| compound | symmetry | method | electrons per atom (filled shells, Sn 5s) | band centre from the Fermi level (filled shells, Sn 5s) [eV] | electrons per atom (filled shells, Sn 5p) | electrons per atom (filled shells, Nb 4d) | band centre from the Fermi level (filled shells, Nb 4d) [eV] | electrons per atom (filled shells, Te 5s) |
|---|---|---|---|---|---|---|---|---|
| SnNb2Te4 | P21/c | r2SCAN+rVV10 | 1.4 | -8.16 | 2.5 | 4.4 | -2.69 | 1.8 |